Ru2B (space group P-3m1) by r2SCAN → crystallographic density Dx 10.29 g cm⁻³, cohesive energy 6.16 eV per atom, Fermi-level density of states 1.122 per eV per atom
Hf2TcCo (space group Fm-3m) by r2SCAN → crystallographic density Dx 12.93 g cm⁻³, energy relative to the most stable decomposition products -13 meV/atom, cohesive energy 6.42 eV per atom, Fermi-level density of states 0.33 per eV per atom
AlSiTe (space group R-3m, #166) by r2SCAN → crystallographic density Dx 3.61 g cm⁻³, energy relative to the most stable decomposition products 1 meV/atom, cohesive energy 3.82 eV per atom
Mg3MoO6 (space group R-3, #148) by r2SCAN+rVV10 → crystallographic density Dx 4.10 g cm⁻³, energy relative to the most stable decomposition products 63 meV/atom, cohesive energy 5.52 eV per atom
CoV5 (space group Cmmm, #65) by r2SCAN → crystallographic density Dx 6.83 g cm⁻³, energy relative to the most stable decomposition products 22 meV/atom, cohesive energy 4.77 eV per atom, Fermi-level density of states 0.90 per eV per atom
GeO8TiZr2 (space group P2, #3) by r2SCAN → crystallographic density Dx 5.38 g cm⁻³, energy relative to the most stable decomposition products 101 meV/atom, cohesive energy 6.62 eV per atom
N32Nb31Ti (space group Pm-3m, #221) by r2SCAN → crystallographic density Dx 8.19 g cm⁻³, energy relative to the most stable decomposition products 222 meV/atom, cohesive energy 6.70 eV per atom, Fermi-level density of states 0.48 per eV per atom
HgPr4Se3 (space group I4/mmm, #139) by r2SCAN+rVV10 → crystallographic density Dx 7.41 g cm⁻³, energy relative to the most stable decomposition products -2 meV/atom, Fermi-level density of states 0.34 per eV per atom